Computed values

1. La2Sc3 in R-3m, (11-20) surface, 6.8 Å film: r²SCAN+SOC work function 2.95 eV
2. tetragonal SrPd2Ge2 in I4/mmm, (100)-oriented surface, 8.7 Å thin film: optB88-vdW work function 3.98 eV
3. monoclinic CsRbO2Cl in Cm, (010)-oriented surface, 7.3 Å thin film: HSE06 (remark: doubtful: the cells may differ in a second way, such as a distortion that only some of them made, so their differences needn't come from the stated change) work function 4.47 eV
4. orthorhombic Ni3AsS in Pmc21, (010)-oriented surface, 12.9 Å thin film: HSE06 work function 4.94 eV
5. monoclinic Ta3WMo in C2/m, (100)-oriented surface, 13.1 Å thin film: BEEF-vdW work function 4.16 eV
6. rhombohedral Y2Pt6Si in R-3m, (0001)-oriented surface, 5.8 Å thin film: r²SCAN+SOC work function 4.79 eV
7. trigonal Sr2PtSn6 in P-3m1, (10-10)-oriented surface, 11.6 Å thin film: r²SCAN+SOC work function 3.18 eV
8. monoclinic VNbO4 in C2/m, (001)-oriented surface, 6.2 Å thin film: PBEsol work function 3.72 eV